Calculated properties

Calculations on Be4Te3Se (P-43m) with GGA-PBEsol yield a mean atomic volume of 20.8 Å^3/atom.
With PET-MAD-S 1.6 (machine-learned potential), we obtain for orthorhombic Ti₂NbN₃ (Immm) (-1% equibiaxial strain in (100)) a mean atomic volume of 9.8 Å^3/atom.
Calculations on monoclinic K₂MgHfO₄ (C2/m) (+1% uniaxial strain parallel to [001]) with GGA-PBE yield a mean atomic volume of 14.1 Å^3/atom.
Calculations on monoclinic CoPt₃Ni₂ (P2/m) with GGA-PBEsol yield a mean atomic volume of 12.9 Å^3/atom.
Calculations on ZnCdO2 (P4/mmm) with MACE-MPA-0 (machine-learned potential) yield a mean atomic volume of 12.1 Å^3/atom.
With PET-MAD-S 1.6 (machine-learned potential), we obtain for SiGe (P-3m1) a mean atomic volume of 21.4 Å^3/atom.
Calculations on monoclinic PtPdNi₂ (C2/m) with EAM (force field) yield a mean atomic volume of 12.8 Å^3/atom.
With PET-OMAD-S (machine-learned potential), we obtain for trigonal Hf₅NbN₆ (P3̄m1) a mean atomic volume of 11.2 Å^3/atom.
With GGA-PBEsol, we obtain for rhombohedral RuNiGe₄ (R3̄m) (-1% equibiaxial strain in (101̄0)) a mean atomic volume of 15.8 Å^3/atom.
Calculations on trigonal NiCo₂Ge₂ (P3m1) with GGA-PBE yield a mean atomic volume of 13.2 Å^3/atom.
Calculations on trigonal TaWS₂Se₂ (P3m1) (-1.2% equibiaxial strain in (0001)) with r²SCAN+D3(BJ) yield a mean atomic volume of 19.6 Å^3/atom.
With GGA-PBE, we obtain for rhombohedral ZrTi₆N₇ (R3̄m) a mean atomic volume of 10.0 Å^3/atom.